According to r2SCAN meta-GGA, a neutral S vacancy in BaZnS2O8 (space group P-3) (36-atom cell) has a total spin moment per cell of 6 Bohr magnetons and a highest spin moment of any atom of 1.410 Bohr magnetons.
At the DFT-LDA level, Mn_Cu in cubic Cu₃N (sublattice concentration 1/24) (remark: doubtful: the moment doesn't fit the electron count, so bands are partly filled on this k-mesh) shows a total spin moment per cell of 4.444 Bohr magnetons and a highest spin moment of any atom of 3.378 Bohr magnetons.
According to TM, V_Br[0] (site 1 of 4) in Br5 P1 (space group Pbcm) (48-atom simulation cell) has a total spin moment per cell of 1.009 Bohr magnetons and a highest spin moment of any atom of 0.159 Bohr magnetons.
At the HISS level, V_Co[0] in Co1 In2 Sc3 (space group P4/mmm) (24-atom simulation cell) (remark: doubtful) shows a total spin moment per cell of 0.288 Bohr magnetons.
At the r2SCAN+D3(BJ)-ATM level, Te substituting for As in Rb2SnAs2 (space group Ibam) (1 in 12) shows a total spin moment per cell of 1 Bohr magnetons and a highest spin moment of any atom of 0.141 Bohr magnetons.
According to r2SCAN+D3(BJ)-ATM, Sn_P in As4 Ca3 P2 Sr3 (space group P6̄2m) (sublattice concentration 1/6) (remark: doubtful) has a total spin moment per cell of 0.500 Bohr magnetons and a highest spin moment of any atom of 0.089 Bohr magnetons.
At the r2SCAN+rVV10 level, V_Ra[0] in O6 Os1 Ra2 Y1 (space group I4/mmm) (40-atom simulation cell) (remark: not the ground state) shows a total spin moment per cell of 10 Bohr magnetons and a highest spin moment of any atom of 1.312 Bohr magnetons.
According to DFT-LDA, C_O in low cristobalite (SiO₂) (with 12.5% carbon) has a total spin moment per cell of 2 Bohr magnetons and a highest spin moment of any atom of 1.669 Bohr magnetons.
According to DFT (PBEsol), Te_Bi in eulytite (Bi₄Si₃O₁₂) (sublattice concentration 1/8) has a total spin moment per cell of 1 Bohr magnetons.
At the r2SCAN+D3(BJ)-ATM level, Ta substituting for Ga in alpha-Ga2O3 (space group R-3c) (1 in 16) (remark: doubtful: the moment doesn't fit the electron count, so bands are partly filled on this k-mesh) shows a total spin moment per cell of 1.485 Bohr magnetons and a highest spin moment of any atom of 0.733 Bohr magnetons.
According to HSE06 hybrid DFT, Ga_Sn in Hf1 O4 Sn1 (space group P4̄2₁m) (sublattice concentration 1/4) (remark: doubtful) has a total spin moment per cell of 1 Bohr magnetons.
At the DFT-LDA level, Sn_Nb in Ba3 Nb2 O9 Sr1 (space group P3̄m1) (sublattice concentration 1/4) shows a total spin moment per cell of 0.984 Bohr magnetons and a highest spin moment of any atom of 0.298 Bohr magnetons.
According to TASK, Si substituting for Al (site 2 of 2) in Al4TiGeO10 (space group Amm2) (25% Si) (remark: doubtful) has a total spin moment per cell of 0.143 Bohr magnetons and a highest spin moment of any atom of 0.437 Bohr magnetons.
At the r2SCAN meta-GGA level, S_Cl (site 1 of 3) in Al1 Cl4 Cs1 (space group Pnma) (sublattice concentration 1/32) shows a total spin moment per cell of 1 Bohr magnetons and a highest spin moment of any atom of 0.568 Bohr magnetons.
At the DFT (PBEsol) level, Al_Si in Eu1 K1 S4 Si1 (space group P2₁/m) (sublattice concentration 1/4) (remark: doubtful) shows a total spin moment per cell of 26.48 Bohr magnetons.
According to DFT (PBEsol), V_N[0] (site 2 of 2) in Mn1 N3 Sr3 (space group Cmcm) (28-atom simulation cell) has a total spin moment per cell of 1 Bohr magnetons and a highest spin moment of any atom of 2.212 Bohr magnetons.
At the BEEF-vdW level, Re substituting for Se (site 2 of 2) in 3R-gallium monoselenide (1 in 14) shows a total spin moment per cell of 3.001 Bohr magnetons.
According to r2SCAN meta-GGA, P_B[0] (site 3 of 3) in Al2 B3 Ga2 P7 (space group Cm) (42-atom simulation cell) (remark: doubtful: the moment doesn't fit the electron count, so bands are partly filled on this k-mesh) has a total spin moment per cell of 0.750 Bohr magnetons and a highest spin moment of any atom of 0.085 Bohr magnetons.
According to BLYP, Ag_Sr (8-fold site) in β-Sr₂SiO₄ (space group P2₁/c) (sublattice concentration 1/8) has a total spin moment per cell of 0.999 Bohr magnetons and a highest spin moment of any atom of 0.388 Bohr magnetons.
At the r2SCAN+D3(BJ)-ATM level, a neutral P vacancy (4-fold site) in SrP4 (space group P21/c) (30-atom cell) shows a total spin moment per cell of 1 Bohr magnetons and a highest spin moment of any atom of 0.236 Bohr magnetons.
According to DFT (PBEsol), Sb_Se (site 3 of 3) in Pb8 S5 Se3 (space group Cm) (with 16.7% antimony) (remark: doubtful) has a total spin moment per cell of 0.159 Bohr magnetons and a highest spin moment of any atom of 0.037 Bohr magnetons.
At the r2SCAN meta-GGA level, Sr_K in Cu1 F6 K2 Ni1 (space group I4/mmm) (sublattice concentration 1/6) (remark: doubtful: the cells may be in different spin or electronic states, so their differences needn't come from the stated change) shows a total spin moment per cell of 8 Bohr magnetons.
At the DFT (PBEsol) level, Pb_Nb in monoclinic wolframite ScNbO₄ (sublattice concentration 1/4) shows a total spin moment per cell of 1 Bohr magnetons and a highest spin moment of any atom of 0.120 Bohr magnetons.
According to SOGGA, a neutral P vacancy (site 2 of 6) in GaAl6P6As (space group R3m) (42-atom cell) (remark: doubtful) has a total spin moment per cell of 0.374 Bohr magnetons and a highest spin moment of any atom of 0.042 Bohr magnetons.